Computed values

1. Ta<sub>4</sub>N<sub>5</sub>(100) [I4/m]/MoO<sub>3</sub>(100) [Pnma] stack: r²SCAN+rVV10 shortest distance across 1.80 Å, interface dipole -3.08 eV
2. amorphous Sr<sub>0.7</sub>Si<sub>0.3</sub>O<sub>1.3</sub>/GaN gate stack: dielectric-dependent PBE0 (remark: a learned potential made the glass) calculated insulator gap 5.765 eV
3. P63/mmc Ti(0001) on Pnma Ru4Si3(001): r²SCAN+rVV10 work of separation 5.08 J/m², shortest distance across 2.42 Å, contact potential -0.01 eV
4. Li<sub>2</sub>AgSb(110) [F-43m] covered by Si<sub>3</sub>N<sub>4</sub>(10-10) [P31c]: r²SCAN+rVV10 with HSE06 band edges valence offset (film less substrate) -2.85 eV, conduction offset (film less substrate) 2.63 eV
5. YOF(01-12) [R-3m]/W(111) [Im-3m] stack: r²SCAN+rVV10 (remark: an idealized interface; this method failed its lab check) inverse interface capacitance with frozen ions -0.5 m²/F, added equivalent oxide thickness with frozen ions -0.2 Å
6. Rh(100) [Fm-3m] deposited on ZnO(11-20) [P6<sub>3</sub>mc]: r²SCAN+rVV10 with HSE06 band edges (remark: this method failed a lab check: a barrier's change between two metals on one substrate) electron barrier 0.20 eV, hole barrier 2.32 eV
7. CaO(100) [Fm-3m] covered by AlN(10-10) [P6<sub>3</sub>mc]: r²SCAN+rVV10 with HSE06 band edges valence offset (film less substrate) 0.93 eV, conduction offset (film less substrate) 1.26 eV
8. Ti-ended PbTiO<sub>3</sub>(100) (tetragonal perovskite structure)/Ir(001) interface: r²SCAN+rVV10 spacing 1.71 Å
9. SrCaSn(100) [Pnma] covered by InSe(0001) [P-6m2]: r²SCAN+rVV10 with HSE06 band edges valence offset (film less substrate) -1.29 eV, conduction offset (film less substrate) -0.81 eV
10. P42/mnm MgF2(101) on I4122 CdAs2(110): r²SCAN+rVV10 work of separation 0.38 J/m², shortest distance across 2.39 Å, interface dipole -0.53 eV
11. Mo0.25W0.75Se2 on PtSTe: r²SCAN+rVV10 with HSE06 band edges electron barrier from the lower sheet into the upper 0.192 eV
12. MgAl<sub>2</sub>O<sub>4</sub>(111) [Fd-3m]/GdTaO<sub>4</sub>(001) [P2/c] stack: r²SCAN+rVV10 work of separation 2.65 J/m², shortest distance across 1.73 Å, interface dipole -2.37 eV
13. Fddd TiGe2(001) on P63/mmc Zr2N2S(0001): r²SCAN+rVV10 shortest distance across 1.95 Å, interface dipole -0.20 eV
14. WN(0001) [P-6m2]/Ba<sub>2</sub>TiO<sub>4</sub>(10-1) [P2<sub>1</sub>/c] stack: r²SCAN+rVV10 (remark: this method failed a lab check: work of separation) work of separation 1.94 J/m²
15. AuSn<sub>4</sub>(010) [Ccce]/Pd<sub>3</sub>Sn(100) [Pm-3m] stack: r²SCAN+rVV10 work of separation 2.95 J/m², shortest distance across 2.66 Å, contact potential -0.87 eV
16. RuGa/3C-SiC(110): r²SCAN with HSE06 band edges (remark: this method failed its lab check) electron barrier 0.50 eV, hole barrier 1.72 eV
17. stack of two SnSe<sub>2</sub> monolayers: r²SCAN+rVV10 (remark: this method failed a lab check: work of separation) work of separation 0.262 J/m²
18. TaPd<sub>3</sub>/InGaAs<sub>2</sub>(001): r2SCAN meta-GGA interface energy 0.47 J/m²
19. CoSn<sub>2</sub>(110) [I4/mcm]/LaAlO<sub>3</sub>(10-11) [R-3c] stack: r²SCAN+rVV10 shortest distance across 2.10 Å, interface dipole 1.35 eV
20. ScB<sub>12</sub>/diamond(110): r²SCAN with HSE06 band edges (remark: this method failed its lab check) electron barrier 4.47 eV, hole barrier 0.82 eV
21. Ti<sub>3</sub>Se<sub>4</sub>(10-10) [P6<sub>3</sub>/m]/YZn(110) [Pm-3m] stack: r²SCAN+rVV10 work of separation 1.97 J/m², shortest distance across 2.83 Å, contact potential 0.95 eV
22. P6/mmm TaB2(10-12) on I-42d CdSnP2(101): r²SCAN+rVV10 with HSE06 band edges (remark: this method failed a lab check: a barrier's change between two metals on one substrate) electron barrier 0.52 eV, hole barrier 0.68 eV
23. Cu<sub>3</sub>Al(001) [Pmmn]/MoO<sub>3</sub>(100) [Pnma] stack: r²SCAN+rVV10 (remark: this method failed a lab check: work of separation) work of separation 1.26 J/m²
24. Sr<sub>3</sub>V<sub>2</sub>O<sub>8</sub>(0001) [R-3m]/AlAs(110) [F-43m] stack: r²SCAN+rVV10 work of separation 0.72 J/m², shortest distance across 1.80 Å, interface dipole -2.94 eV
25. BaF<sub>2</sub>(111) (fluorite structure)/In(101) interface: r²SCAN+rVV10 spacing 2.77 Å
26. WSi<sub>2</sub>(001) (molybdenum disilicide structure)/Pt<sub>3</sub>Sn(111) interface: r²SCAN+rVV10 spacing 2.01 Å
27. Cl in an interstitial site at the interface between NiSi<sub>0.5</sub>Ge<sub>0.5</sub>(010) and the Si<sub>0.5</sub>Ge<sub>0.5</sub>(001) substrate, 1.62 x 10^14 cm^-2: HSE06 hybrid DFT (remark: a lone dopant may differ; an idealized interface; the same calculation in r2SCAN failed its lab check) energy relative to the main interface site (as an interstitial, in the interior of Si0.5Ge0.5) 1.50 eV, energy relative to the main interface site (as an interstitial, in the interface) -0.03 eV, energy relative to the main interface site (as an interstitial, in the interior of NiSi0.5Ge0.5) 2.71 eV
28. Ni<sub>2</sub>Ge/BAs(110): r²SCAN with HSE06 band edges (remark: this method failed a lab check: a barrier's change between two contacts on one III–V crystal; this method failed a lab check: a barrier's change between two nitrides or other such compounds on Si or Ge) electron barrier 1.33 eV, hole barrier 0.43 eV
29. Pd(100) [Fm-3m]/AgLaOS(102) [P4/nmm] stack: r²SCAN+rVV10 (remark: this method failed a lab check: work of separation) work of separation 1.92 J/m²
30. Mo0.5W0.5Te2 on PtTe2: r²SCAN+rVV10 binding energy 15.67 meV/Å², spacing 3.829 Å, interface dipole -0.103 eV
31. YAg/Si(111): r2SCAN meta-GGA interface energy 0.36 J/m²
32. Ca<sub>0.5</sub>Pb<sub>0.5</sub>Hf<sub>0.5</sub>Sn<sub>0.5</sub>O<sub>3</sub>/PbTiO<sub>3</sub> on PbTiO<sub>3</sub>(001): a dielectric-dependent hybrid+SOC hole barrier from the first layer into the second -0.067 eV, calculated first layer's gap 4.446 eV, calculated second layer's gap 2.467 eV